We ran DFT-PBEsol on Ga7Sb3As4 (R3m) and found that its formation energy is -0.20 eV per atom.
When Mg2Zn4SSe5 (Cm) is calculated with DFT-PBEsol, the formation energy is -0.87 eV per atom.
When CdAlF5 (Immm) is calculated with TM, the formation energy is -3.03 eV per atom.
We ran PET-OMat-S (machine-learned potential) on RhNi3Ag4 (R3m) and found that its formation energy is 0.23 eV per atom.